DFT results

* BaPd$_{2}$Ge in R$\bar{3}$m: PET-OMAD-S (machine-learned potential) volume 22.7 Å³ per atom
* KCdBiCl$_{6}$ in P312, neutral $\mathrm{Cl_{i}}$ defect, 27-site supercell, all Δμ = 0 relative to the elemental phases: DFT-HSE06 formation energy 1.06 eV
* Au$_{2}$SiO$_{3}$ in Cc: GW (G₀W₀@PBEsol) median energy of the optical transitions 7.671 eV
* Ir4Sb3AsTe4 in P1: DFT-HSE06 energy of mixing from IrAsTe and IrSbTe in the Pca21 structure 18.95 meV/atom
* BiTe$_{2}$Cl$_{4}$ in P$\bar{1}$: vdW-DF-cx calculated band gap 1.24 eV
* beta-TaNO in P2$_{1}$/c, $\mathrm{La_{Ta}}$ defect, on 1 of 8 sublattice sites: DFT-HSE06 calculated widest gap near the Fermi level 2.959 eV, calculated gap between filled and empty levels 2.959 eV [measured: undoped TaNO (P21/c): band gap = 2.5 eV]
* NbRh5Si in P4/mmm, neutral Si-on-Rh antisite (11-fold site), 28-atom cell, from the pure elements: SOGGA (remark: doubtful: it includes the strain energy of another functional's geometry) formation energy -0.63 eV
* rhombohedral trinickel carbide: DFT-PBEsol density of states within about 0.4 eV of the Fermi level 0.617 states/eV per atom
* Cd2Ge2PAs3 in C2: MGGAC calculated widest gap near the Fermi level 1.282 eV, calculated gap between filled and empty levels 1.282 eV
* Ni$_{4}$Al in I4/m, (001) surface, 3.5 Å thick layer: HISS work function 4.76 eV
* Na$_{2}$MgZrSe$_{4}$ in P2/m, neutral $\mathrm{V_{Se}}$ defect (next to 2 Mg, 3 Na and 1 Zr), 32-site supercell, all Δμ = 0 relative to the elemental phases: BEEF-vdW (remark: doubtful: it includes the strain energy of another functional's geometry) formation energy 2.97 eV
* MgTi2Ir2 in P4/mbm: DFT-r2SCAN lattice constant a 7.457 Å, lattice constant c 2.940 Å, density 10.25 g/cm³, mean distance to the nearest neighbour 2.665 Å, shortest distance between two atoms 2.612 Å
* CrAlSe3 in Cmc21: MVS largest spin moment on one atom 3.252 μB
* HfW$_{3}$N$_{2}$ in P4mm, $\mathrm{C_{N}}$ defect (next to 4 Hf and 2 W), on 1 of 8 sublattice sites: DFT-r2SCAN lattice constant a 3.117 Å, lattice constant c 7.795 Å, mean distance from the doped site to its 6 nearest neighbours 2.213 Å, change in volume per atom 0.424 %
* ScNbRuRh in F$\bar{4}$3m, neutral $\mathrm{V_{Ru}}$ defect, supercell of 32 atoms: DFT-PBEsol density of states within about 0.4 eV of the Fermi level 0.783 states/eV per atom
* Pd$_{3}$Cu in P6$_{3}$/mmc, (0001) surface, 8.9 Å thick layer: DFT-HSE06 calculated band gap 0.00 eV
* BaSrGa$_{4}$O$_{8}$ in Imm2, neutral $\mathrm{V_{O}}$ defect (site 1 of 3), supercell of 28 atoms: DFT-r2SCAN calculated widest gap near the Fermi level 3.384 eV, calculated gap between filled and empty levels 3.384 eV
* stannite copper zinc tin selenide: TASK calculated widest gap near the Fermi level 0.234 eV, calculated gap between filled and empty levels 0.234 eV [measured: Cu2ZnSnSe4 (I-4): band gap = 1.0 eV (direct)]
* Pd$_{5}$Cu$_{2}$Sb in I4/mmm, (100) surface, 8.1 Å thick layer: DFT-r2SCAN work function 4.76 eV
* TaPd$_{9}$Zn$_{2}$ in P4/mmm, neutral $\mathrm{Pd_{Ta}}$ defect, supercell of 48 atoms: DFT-HSE06 density of states within about 0.4 eV of the Fermi level 0.594 states/eV per atom
* W$_{6}$Ag in R$\bar{3}$, (10$\bar{1}$0) surface, 10.3 Å thick layer: DFT-r2SCAN density of states within about 0.2 eV of the Fermi level 0.672 states/eV per atom
* beta-zirconium monosilicide in Cmcm, (100) surface, 11.2 Å thick layer: PET-MAD-S 1.6 (machine-learned potential) surface energy 2.40 J/m²
* CaRhBi$_{2}$ in P4/nmm, (100) surface, 9.0 Å thick layer: DFT-HSE06 work function 3.79 eV
* LiZrMn$_{2}$Se$_{6}$ in P$\bar{3}$m1, neutral $\mathrm{V_{Se}}$ defect (next to 3 Zr), supercell of 30 atoms: DFT-r2SCAN (remark: doubtful) net spin moment of the cell 21.95 μB